DFT results

We ran HSE06 (partly with r2SCAN force constants) + T-matrix and Boltzmann transport on C on Al's site in α-Al2O3 (space group R-3c) (charge +1, C relaxed off the site, no free-carrier scattering, 1e20 defects/cm³, averaged over directions) (remark: the same calculation in r2SCAN missed its lab check on dopants that give free carriers; the defect's scattering is probably a little low) and found that its lattice thermal conductivity κL at 200 K is 48.5 W/(m K), its lattice thermal conductivity κL at 400 K is 21.3 W/(m K) and its lattice thermal conductivity κL at 600 K is 14.4 W/(m K).

We ran RPBE//rev-vdW-DF2 on the reaction Ru(CH2CHCH2)2(cod)* + O* → Ru(CH2CHCH2)2* + cyclo[CH(O)CH2CH2CHCHCH2CH2CH]* on Ru(0001) (cod: 1,5-cyclooctadiene) (remark: this method puts whole depositions too far uphill) and found that its reaction energy with each species adsorbed separately is -0.18 eV.

We ran r²SCAN on O vacancy in the vicinity of the a-InGaZnO4/a-SiO2 interface (model no. 2) (5.4 Å into the amorphous SiO2 from interface 1, total charge 0, reaction: Si-Si + a free H atom → Si• + H-Si, or a bridge of H) (remark: one path at one site in one model; the start was held apart, and is no minimum; a doubtful saddle; no saddle lies above both ends; only H's modes are counted; not checked against measurements) and found that its zero-point vibrational energy (ZPVE) correction to the forward barrier height, with H is 0.000 eV, its change in forward barrier height due to zero-point energy, deuterated is 0.000 eV, its ΔZPE of the reverse barrier with hydrogen is -0.188 eV, its ΔE_ZPE,rev (D) is -0.133 eV, its ΔZPE of reaction for H is 0.188 eV and its zero-point energy contribution to ΔE of reaction, with deuterium is 0.133 eV.

When the reaction Ru(dmbd)(CO)3 → Ru(dmbd)(CO)2* + CO (Ru(dmbd)(CO)3 = tricarbonyl(2,3-dimethylbutadiene)ruthenium) at a full inhibitor layer of bis(dimethylamino)dimethylsilane (bound by SiMe2(NMe2)2 + H* → SiC4H12N* + C2H7N; 2.1 per nm²) on amorphous SiO2 with 4.1 OH per nm² (1.45 nm² cell, gas at 10 Pa) is calculated with transition-state theory on optB88-vdW//r2SCAN+rVV10 (remark: not checked against measurements; one patch of a glass that a learned potential made; the slab has a lower form; with estimated vibrations), the lg(r_net / s⁻¹) per site, competing pathways excluded, T = 150 °C is -19.2, the lg(r_net / s⁻¹) per site, competing pathways excluded, T = 250 °C is -16.2 and the lg(r_net / s⁻¹) per site, competing pathways excluded, T = 350 °C is -14.1.